Computed values

Compound; Case; Theory; Remark; ¹⁷O quadrupole coupling constant (C_Q) [MHz]
low-density a-InGaZnO4 (ρ = 4.75 g/cm³); O atom (bonded to 1 In, 1 Ga and 1 Zn at 1.82 to 2.13 Å), pristine, quenched model 7; HSE06 on r²SCAN geometries; "such values missed their lab check; a learned potential made the glass"; 5.35